Simulation summary

Task: estimate the DFT (r2SCAN) result for AlCa₂LiSi₂ (space group Pmc2₁).
Answer: crystal density 2.26 g/cm3, energy above the convex hull of competing phases -44 meV/atom, atomization energy per atom 3.63 eV per atom and density of states at the Fermi energy 0.06 per eV per atom

Q: What does r2SCAN+rVV10 give for B₂O₆S (space group C2)?
A: The crystal density is 3.07 g/cm3, the energy above the convex hull of competing phases is 64 meV/atom and the atomization energy per atom is 5.58 eV per atom.